DFT results

zinc pyrovanadate (110) [C2/m]/boron subphosphide (10-11) [R-3m] stack by r2SCAN+rVV10 -> shortest distance across 1.42 Å, interface dipole -0.593 eV
tungsten ditelluride (001) [Pmn2_1]/calcium orthostannate (010) [Pbam] stack by r2SCAN+rVV10 -> shortest distance across 2.92 Å, interface dipole -0.807 eV
Ru2Si(001) [Pnma]/tricalcium tungstate (001) [P2_1/c] stack, lattice match 2 by r2SCAN+rVV10 -> shortest distance across 1.69 Å, interface dipole 2.41 eV
Pt2Si3(0001) [P6_3/mmc]/CaCd2P2(0001) [P-3m1] stack by r2SCAN+rVV10 -> shortest distance across 2.28 Å, interface dipole 1.31 eV